Calculated properties

At the rev-vdW-DF2 level, a 5-layer stack of MoS2 in AbA BcB CaC BcB CaC stacking (sites lettered from the bottom, anions in capitals) (remark: not checked against measurements) shows an in-plane lattice parameter a constrained to the monolayer value of 3.163 Å, a per-interface interlayer cohesive energy of 22.66 meV Å⁻², an electrostatic potential step Δφ across the slab (vacuum above minus below) of -126.0 mV and a perpendicular 2D polarization P_⊥ (positive from bottom to top) of -1.116 pC/m. At the HSE06 on r2SCAN geometries level, an O vacancy (charge +1; the missing O was bonded to 1 Ga and 3 Zn; nearest metals Ga at 1.8 Å, Zn at 2.3 Å, Zn at 2.3 Å, Zn at 2.4 Å and Zn at 3.5 Å) in amorphous Ga-Zn oxide (Ga:Zn = 1:5) (remark: not checked against measurements; a learned potential made the glass; this form is never the stable one in HSE06) shows a standard deviation of the complete electron paramagnetic resonance line shape from hyperfine coupling to indium, gallium and hydrogen nuclei of 69.1 mT, a root-mean-square width of the entire electron spin resonance spectrum arising from indium, gallium and hydrogen hyperfine interactions (neglecting the nucleus that broadens it most) of 0.8 mT and a fractional spin participation ratio in a supercell of approximately 150 atoms of 0.037.